DFT-HSE06 predicts that the Mg vacancy adjacent to B replacing Mg in MgO (space group Fm3̄m) (charge 0, spin 1/2, about Cs symmetry, nucleus: O with 6 Mg at 2.08 to 2.14 Å, 2.93 Å from the atom with the most spin, mean of 2 alike) (remark: HSE06, which gave the structure, may spread the hole too far) has an isotropic ¹⁷O hyperfine coupling a of -2.04 MHz, an axial ¹⁷O hyperfine coupling b (A∥ = a + 2b) of -5.01 MHz, a quadrupole coupling eQVzz/h of ¹⁷O of -0.68 MHz, a field-gradient asymmetry η of 0.67, a net spin on the atom (in its Voronoi cell) of 0.027 electrons and a net s spin on the atom (in its PAW sphere) of 0.001 electrons.